DFT results

1. CsNaTiO3 in Cmcm, Se substituting for O (6-fold site), 1 in 24: r2SCAN+rVV10 substitutional energy 3.74 eV
2. Cd₂Zn₃Se₅ in No. 160, (11-20) facet, thickness t = 6.1 Å: GGA-PBEsol E_vac − E_VBM 5.66 eV
3. In₄AlGa₅As₈Bi₂ in No. 5: GGA-PBEsol excess enthalpy over a mechanical mixture of I-4m2 In₂Al₃As₄Bi and I-4m2 In₂Ga₃As₄Bi 4.003 meV atom⁻¹
4. Cd3ZnSTe3 in R3m, (11-20) surface, 4.4 Å film: HSE06 hybrid DFT E_vac − E_VBM 6.05 eV